Formula & System & Functional & Remark & XPS chemical shift of Bi 4f7/2 vs. Bi bonded to 3 Cl in BiCl3(g) [eV] & Final-state component ΔE_final of the Bi 4f7/2 shift from Bi bonded to 3 Cl in BiCl3 gas [eV] \\
\hline
silanol-terminated SiO2 (α-cristobalite, (101) face) with 4.9 single ≡Si–OH sites per nm² & Bi atom (in C6H18BiClSbSi2; bonded to Cl and Sb, and to O of the surface) of the adsorbed product of the step O-BiCl2* + Sb(SiMe3)3 → O-BiCl(Sb(SiMe3)2)* + SiMe3Cl (earlier: BiCl3 binds at O-H and loses Cl as HCl), 0.61 nm⁻² coverage & r2SCAN ΔSCF on r2SCAN+rVV10 geometries & not checked against measurements; the product may have lower forms; less sure, as electrons probably drifted into a level that the hole pulls down & -2.20 & -1.29 \\